According to r2SCAN+rVV10, CsRb2Ag2Cl7 [#139] has a unscreened plasma energy of free electrons of 2.43 eV, a least unscreened plasma energy over polarisations of 0.23 eV, a lowest plasmon of 1.81 eV, a width of clear window above plasmon of 3.87 eV, a sunlight absorbed by an opaque piece of 61 % and a daylight through a 10 nm film of 92 %.
According to r2SCAN meta-GGA, Ra2MgReO6 [#225] has a magnetisation of 0.084 T and a spin polarisation at Fermi level of 100 %.
At the r2SCAN meta-GGA level, ordered BaTa0.5Nb0.5O3 [#225] shows an interband ε2 (3 eV) of 0.39 and an interband ε2 (5 eV) of 1.4.
According to r2SCAN+rVV10 shifted to the HSE06 gap, C10H10Cl2O3 [#4] has a refractive index at 589 nm (at 33° from a) of 1.59, a refractive index at 589 nm (at 13° from c) of 1.83 and a refractive index at 589 nm (along b) of 1.89.